First-principles data

Sn2SbSe4(100) surface (space group Fdd2, no. 43), t_film = 3.5 Å | PET-OMAD-S (machine-learned potential) | surface energy 0.33 J/m^2
TaH2 (tantalum dihydride) (space group Fm-3m, no. 225), (111) surface plane, t_film = 15.6 Å | HSE06 hybrid DFT (remark: doubtful: it includes the strain energy of another functional's geometry) | surface energy 1.06 J/m^2
TiW2(001) surface (space group I4/mmm, no. 139), t_film = 9.5 Å | WC (remark: doubtful: it includes the strain energy of another functional's geometry) | surface energy 4.51 J/m^2
ScMnSi (space group P4/nmm), (100) surface, 5.6 Å film | r2SCAN meta-GGA (remark: doubtful: it includes the strain energy of another functional's geometry) | surface energy 1.96 J/m^2
Cr2Pt6B(111) surface (space group Fm-3m, no. 225), t_film = 13.8 Å | DFT (PBEsol) | surface energy 1.86 J/m^2
Mg8Bi(101) surface (space group I4/mmm, no. 139), t_film = 12.1 Å | r2SCAN+D3(BJ) | surface energy 0.86 J/m^2
BaRhIrSn2(100) surface (space group I-4m2, no. 119), t_film = 4.4 Å | DFT-LDA (remark: doubtful: it includes the strain energy of another functional's geometry) | surface energy 1.09 J/m^2
TiMoAl4 (space group Imma), (110) surface, 8.2 Å film | DFT-LDA (remark: doubtful: it includes the strain energy of another functional's geometry) | surface energy 2.07 J/m^2
ZnSb2(100) surface (space group P43212, no. 96), t_film = 8.9 Å | DFT-LDA (remark: doubtful: it includes the strain energy of another functional's geometry) | surface energy 0.56 J/m^2
ZrInSn(001) surface (space group Cmcm, no. 63), t_film = 10.4 Å | r2SCAN meta-GGA | surface energy 1.16 J/m^2
K2S2O5(010) surface (space group P21/m, no. 11), t_film = 9.2 Å | r2SCAN meta-GGA | surface energy 0.31 J/m^2
Zr2TiN(11-20) surface (space group P63/mmc, no. 194), t_film = 6.3 Å | DFT (PBEsol) | surface energy 2.09 J/m^2
CaRuRhAs2(100) surface (space group I-4m2, no. 119), t_film = 6.1 Å | PET-OMAD-S (machine-learned potential) | surface energy 1.35 J/m^2
Zr2AuAl2(100) surface (space group P4/mbm, no. 127), t_film = 16.4 Å | WC (remark: doubtful: it includes the strain energy of another functional's geometry) | surface energy 2.06 J/m^2
Ba2SrPd(010) surface (space group Immm, no. 71), t_film = 12.1 Å | LDA (VWN) (remark: doubtful: it includes the strain energy of another functional's geometry) | surface energy 0.44 J/m^2
EuCd2Sb2 (space group P-3m1), (0001) surface, 22.3 Å film | r2SCAN meta-GGA | surface energy 0.40 J/m^2